Computed values

Task: estimate the r2SCAN result for Ti5Mn4Ir (P4/mmm).
Answer: Drude plasma energy ħΩ_p 3.41 eV, root-mean-square Fermi velocity 3.01 ×10⁵ m/s, ρ0λ product 14.4 ×10⁻¹⁶ Ω m², lowest free-carrier plasma energy 1.73 eV, largest principal plasma frequency 4.00 eV and resistivity–mean free path product along the best axis 10.5 ×10⁻¹⁶ Ω m²

Q: What does r2SCAN give for Co₅Pt₄ intermetallic (No. 139)?
A: The shear modulus is 78.5 GPa, the Young modulus is 211 GPa, the ν is 0.35, the ρ_calc is 15.1 g/cm3, the bulk modulus (K) is 229 GPa and the universal elastic anisotropy index is 1.9.

Task: estimate the r2SCAN result for Ni₃Ir₂Ga₃ intermetallic (No. 65).
Answer: unscreened Drude ħω_p 3.85 eV, minimum unscreened ħω_p over polarizations 3.35 eV, lowest plasmon energy 18.88 eV, quasi-static Q_LSPR (−ε1/ε2) at 633 nm 0.27, αs (opaque sample) 39 % and daylight transmittance of a 10 nm film 23 %

Task: estimate the r2SCAN result for the thallium beryllium scandium sulfide TlBeScS₃ (No. 63).
Answer: mean Bader charge on thallium atoms 0.69 e, mean Bader charge on beryllium atoms 1.67 e, mean Bader charge on scandium atoms 1.87 e and mean Bader charge on sulfur atoms -1.41 e